low-density amorphous InGaZnO₄ (5.53 g/cm³), In atom (bonded to 6 O at 2.10 to 2.40 Å), melt-quench model no. 3, without defects | LAK on r²SCAN geometries (remark: such values missed their lab check, which had only other elements; a learned potential made the glass) | ¹¹⁵In quadrupolar coupling constant C_Q 179 MHz